Cd5HgSeTe5 (P3m1), Sb substituting for Hg, 1 in 4 by MACE-MPA-0+D3(BJ) (machine-learned potential) → substitution energy 1.4 eV